Calculated properties

r²SCAN run on orthorhombic VCaO₃(120) surface (space group Pnma) finished: surface energy = 1.02 J/m2
r²SCAN run on orthorhombic Pd₄Si(131) surface (space group Cmmm) finished: work function = 4.97 eV
r2SCANh run on Ti2Nb11B11O48 (space group C2) finished: calculated band gap with spin-orbit coupling = 3.97 eV, density = 5.16 g/cm³, energy above competing phases = 50 meV/atom
r²SCAN run on hexagonal Cu₂S (space group P6₃22) finished: density = 5.57 g/cm³, energy above competing phases = 4 meV/atom, cohesive energy = 3.79 eV/atom, states at Fermi level = 0.08 per eV per atom [observed: Cu2S (P21/c): density 5.5 g/cm³ (specific gravity relative to water); Cu2S (phase not stated): cohesive energy 3.55 eV per atom (heats of formation)]
r²SCAN run on monoclinic V₄Zr₄Ge₃Si (space group Pm) finished: bulk modulus = 139 GPa
r2SCANh run on triclinic TiRb₄O₄ (space group P-1) finished: formation energy = -2.22 eV/atom
r2SCAN+rVV10 run on monoclinic In₄ZnCdSe₄S₄ (space group Pm) finished: volume = 25.2 Å³/atom
PBEsol run on C40 TiSi₂ (space group P6₂22) finished: density = 4.17 g/cm³, energy above competing phases = 15 meV/atom, states at Fermi level = 0.42 per eV per atom [observed: TiSi2 (Fddd): density 4 g/cm³ (300 K)]
r²SCAN run on Hf12N13 (space group P-1), (111) surface finished: surface energy = 2.02 J/m2
r2SCAN+rVV10 run on hexagonal Ga₂Ac (space group P6/mmm) finished: volume = 25.7 Å³/atom
r²SCAN run on hexagonal Ru₃LaB₂ (space group P6/mmm) finished: density = 9.46 g/cm³, energy above competing phases = 50 meV/atom, cohesive energy = 6.31 eV/atom, states at Fermi level = 0.62 per eV per atom
r²SCAN run on tetragonal NaPO₃ (space group I4₁/a), metal: Na finished: reduction limit against Na = 2.11 V, capacity for Na of the first step of reduction = 131 mAh/g, oxidation limit against Na = 4.60 V, capacity for Na of the first step of oxidation = 263 mAh/g
r²SCAN run on trigonal SnSc₂CsTe₂(0001) surface (space group P-3m1) finished: work function = 1.18 eV
r²SCAN run on cubic CoMn₃V₄ (space group Im-3m) finished: mean energy of a set of vacancies = 2.38 eV
r²SCAN run on hexagonal Sn₃Zr₅N (space group P6₃/mcm), He at an interstitial site (Heᵢ) (remark: in a cell of 18 atoms) finished: binding energy of one added He atom = -3.04 eV, volume that one added He atom takes up = 8.3 Å³
r²SCAN run on Sc4Rh3Sn (space group P4/mmm) finished: formation energy = -0.94 eV/atom
r²SCAN run on CsLaSi4 (space group P-3m1) finished: magnetic moment = 0.00 μB/atom
r²SCAN run on orthorhombic NiYGe (space group Imm2) finished: formation energy = -0.80 eV/atom
r²SCAN run on orthorhombic Mn₂B (space group Cmcm) finished: shear modulus = 132 GPa, Young's modulus = 295 GPa
HSE06 run on monoclinic Sr₃Li₄Si₂N₆ (space group C2/m) finished: calculated band gap = 3.21 eV
PBEsol run on monoclinic Ti₃Se₄Br₂ (space group C2/m) finished: volume = 22.0 Å³/atom
r²SCAN run on rhombohedral Pd₆Ra₉O₂(01-12) surface (space group R-3) finished: surface energy = 0.48 J/m2
r2SCAN+rVV10 run on orthorhombic VAg₂CsSeS₃ (space group Pna2₁) finished: calculated band gap = 1.13 eV
r²SCAN run on orthorhombic GaFe₅ (space group Cmmm) finished: bulk modulus = 152 GPa